Mn4Fe2InGa [#47], in the Mn4Fe2AlGa lattice by vdW-DF-cx → calculated bandgap 0.0 eV